Simulation summary

compound  symmetry  system  method  surface energy [J/m2]
Pd8InB  P3m1  (10-12) surface  r2SCAN  1.45